Simulation summary

beta-GaSe (P63/mmc) (+2% biaxial strain in the (0001) plane, other dimensions held) was studied in DFT (LDA), where its elastic strain energy equals 7.040 meV/atom and its average in-plane stress (tensile positive) equals 2.375 GPa.